Q: What does LDA give for ZrO₂ (polar orthorhombic, No. 29) doped with Ga and Ta on 12.5% and 12.5% of the cation sites respectively (cell and ions relaxed to zero stress, single Zr₂₄Ga₄Ta₄O₆₄ SQS cell, single-domain state, 1 along the long axis, 3 along P measured from the fluorite phase) (remark: not checked against measurements; linear only in small strains)?
A: The elastic constant C44 is 70 GPa, the elastic constant C55 is 70 GPa and the elastic constant C66 is 105 GPa.

Q: What does HSE06 on r2SCAN geometries give for an O atom (bonded to 3 In; 3.53 Å from the defect) at an O vacancy (charge +2; the missing O was bonded to 3 In and 1 Ga; nearest metals Ga at 2.1 Å, In at 2.5 Å, In at 2.5 Å, In at 2.6 Å and Zn at 2.8 Å) in amorphous InGaZnO_x (In/Ga/Zn molar ratio 4/1/1) (remark: such values missed their lab check; a learned potential made the glass)?
A: The ¹⁷O NMR quadrupolar coupling parameter C_Q is 3.16 MHz.

Task: estimate the ωB97M-V//ωB97X-D3(BJ) result for gaseous MgF2 (name: magnesium difluoride) (remark: not checked against measurements).
Answer: vertical electron affinity (VEA) 0.29 eV, adiabatic EA 0.60 eV and first VDE of the corresponding monoanion 1.21 eV

Task: estimate the ωB97M-V/C-PCM//B3LYP-D4 result for the rupture of the Si–N linkage upon OH⁻ attack on Si(NH₂)₂F–NHSiH₃ (a molecular model of silicon nitride) in aqueous media (associative pathway, 4 additional explicit waters, etchant concentration 1 mol/L) (remark: this method missed its lab check; in ωB97M-V/SMD it lies below a neighboring minimum, so is no barrier from that side).
Answer: ΔG(TS3, Si–N cleavage + H transfer) vs. separated reactants at 25 °C 19.6 kJ/mol